{"compound": "NbTaInC", "space_group": "P-3m1", "method": "r2SCAN", "elastic constant C33 [GPa]": 296.8, "elastic constant C44 [GPa]": 116.9, "Poisson's ratio (Hill average)": 0.248, "longitudinal speed of sound in a polycrystal [km/s]": 5.482, "transverse speed of sound in a polycrystal [km/s]": 3.175, "elastic Debye temperature [K]": 419.2}
{"compound": "BeNa2GeO4", "space_group": "I-4", "system": "cell parameters taken from BeAg2GeO4", "method": "PBEsol", "elastic constant C33 [GPa]": 88.71, "elastic constant C44 [GPa]": 66.46, "Poisson's ratio (Hill average)": 0.274, "longitudinal speed of sound in a polycrystal [km/s]": 6.380, "transverse speed of sound in a polycrystal [km/s]": 3.563, "elastic Debye temperature [K]": 520.9}